First-principles data

- IrRhGe4 [I41/amd], (110) surface, 6.2 Å film: HSE12+SOC work function 4.64 eV
- rhombohedral HfTi6Sn4 [R-3m], neutral Ti_Hf, 44-site supercell: r2SCAN meta-GGA largest shift of a host atom 0.081 Å
- Y3Au2Zn3, (010) film, about 10 Å thick (on the ordered crystal's own axes), with Gd for the outermost Y: HSE06 hybrid DFT net magnetic moment 1.02 μB per atom
- TiTe [I41md], neutral N interstitial, 36-atom cell, Ti-rich: HSE06 hybrid DFT (remark: doubtful: it includes the strain energy of another functional's geometry) formation energy -0.42 eV
- triclinic ordered Mo0.5W0.5O3 [P1]: DFT (PBEsol) volume 13.9 Å³ per atom
- BaCaCuBiO5 [P4mm], K substituting for Ca, 1 in 4: DFT (PBEsol) (remark: doubtful) net spin moment of the cell 0.270 μB
- monoclinic Nb2S [C2/m], Se_S (site 1 of 2), site fraction 1/12: r2SCAN+SOC (remark: doubtful: it includes the strain energy of another functional's geometry) substitution energy 0.59 eV
- tetragonal RhNiSi2 [P4mm]: DFT (PBEsol) density of states within about 0.4 eV of the Fermi level 0.388 states/eV per atom
- orthorhombic Ru7IrSi8 [Fmmm], neutral V_Ru (site 3 of 3), 32-atom supercell, referenced to the pure elements: DFT (PBEsol) formation energy 1.79 eV
- modified-fluorite ruthenium oxide, Ag_Ru, site fraction 1/8: AM05 density of states within about 0.4 eV of the Fermi level 0.572 states/eV per atom
- monoclinic AuGaGeSe4 [C2]: r2SCAN meta-GGA hole mass (harmonic mean over directions) 0.266 m_e
- monoclinic cesium tetrafluoroantimonate [C2], (100) face, 15.1 Å thick layer: HSE06 hybrid DFT calculated smallest direct gap 5.734 eV
- tetragonal Rb2HgGeSe4 [I-42m]: PET-OMat-S (machine-learned potential) formation energy -0.69 eV per atom
- orthorhombic nickel trialuminide [Pmmm], Zn_Ni, site fraction 1/8: DFT (PBEsol) density of states within about 0.4 eV of the Fermi level 0.387 states/eV per atom
- monoclinic Fe13Si2 [C2/m], (001) face, 14.0 Å thick layer: r2SCAN meta-GGA work function 3.90 eV
- TaNbW6 [Imm2], (010) surface, 9.0 Å film: SevenNet-l3i5 (machine-learned potential) surface energy 2.98 J/m²
- Y2O2Te [I4/mmm], neutral Te vacancy, 25-atom cell: DD-RSH-CAM calculated widest gap near the Fermi level 2.178 eV
- FeBi2SnO6 [P21/c], (010) surface, 6.0 Å film: HSE12s largest spin moment on one atom 3.559 μB
- orthorhombic AuSb [Pnma], Bi_Sb, site fraction 1/16: HSE06 hybrid DFT density of states within about 0.4 eV of the Fermi level 0.313 states/eV per atom
- TiNb2Mo [F-43m], (110) surface, 6.8 Å film: r2SCAN meta-GGA density of states within about 0.2 eV of the Fermi level 1.330 states/eV per atom
- orthorhombic CaRhZn [Pnma], (010) face, 8.7 Å thick layer: rMS-RPBEl work function 3.21 eV
- D019 Ti3In, Zr_Ti, site fraction 1/18: r2SCAN meta-GGA density of states within about 0.4 eV of the Fermi level 1.117 states/eV per atom
- In2GaAl3Sb6 [P3m1], neutral In vacancy (site 1 of 2), 36-atom cell, from the pure elements: r2SCAN meta-GGA (remark: doubtful) formation energy 2.34 eV
- trigonal YSc4InN6 [P-3m1], neutral H_i, 36-site supercell: r2SCAN meta-GGA largest shift of a host atom 0.136 Å
- Sr5CaSeTe5 [Cm]: PET-MAD-S 1.6+D3(BJ) (machine-learned potential) bulk modulus 39 GPa
- hexagonal rubidium hexafluorogermanate [P63mc], neutral V_F (5-fold site), 36-site supercell: r2SCAN meta-GGA mean outward shift of the defect site's first shell of neighbours -0.168 Å, largest shift of a host atom 0.240 Å
- tetragonal Al3P2As [P-4m2], neutral V_Al (site 1 of 4), 48-site supercell: HSE06 hybrid DFT calculated widest gap near the Fermi level 1.111 eV, calculated gap between filled and empty levels 0.000 eV
- tetragonal CaZn2Si2 [I4/mmm]: HSE06 hybrid DFT density of states within about 0.4 eV of the Fermi level 0.172 states/eV per atom
- rhombohedral InGa4As2Sb3 [R3m], Se_Sb (site 3 of 3), site fraction 1/9: r2SCAN meta-GGA density of states within about 0.4 eV of the Fermi level 0.145 states/eV per atom
- monoclinic Au7Cd3 [C2/m]: vdW-DF (remark: doubtful: it includes the strain energy of another functional's geometry) formation energy -0.08 eV per atom
- monoclinic Rb2ZnAsH [P21/m]: HSE06 hybrid DFT calculated band gap 2.23 eV
- Cu2Sb2S5, Ti substituting for Sb in a sheet, 1 in 8: DFT-LDA work function 5.97 eV